First-principles data

1. Sn4SbAs3S2Te8 (Cm): rev-vdW-DF2 volume per atom 28.9 Å3/atom
2. LaNiRhSbSn (P4/nmm): r²SCAN volume per atom 20.7 Å3/atom
3. AlInS2Se (Cmc2_1): r2SCAN+D3(BJ) volume per atom 23.3 Å3/atom
4. BaCo3O5Sr (Imm2): rigid-ion Morse (force field) (remark: doubtful: it relaxed to a cell whose proportions differ from the given one's by over 8%) volume per atom 13.8 Å3/atom
5. Al5CoCu4 (C2/m): r²SCAN volume per atom 13.4 Å3/atom
6. CsTl4I5 (Immm): GGA-PBEsol volume per atom 43.4 Å3/atom
7. Ca3IrSn3 (C2/m): GGA-PBEsol volume per atom 26.0 Å3/atom
8. Al7Co4NiPt2 (Pm): r²SCAN volume per atom 12.4 Å3/atom
9. Cd2SSe7Te2Zn8 (C2): SevenNet-l3i5 (machine-learned potential) volume per atom 25.5 Å3/atom
10. Co4GaMnV2 (I4mm): r²SCAN volume per atom 11.8 Å3/atom
11. CoPt3Si8Ti2W2 (C2/m): r²SCAN volume per atom 14.3 Å3/atom
12. GeLi2RaTe4 (I-42m): r²SCAN volume per atom 33.6 Å3/atom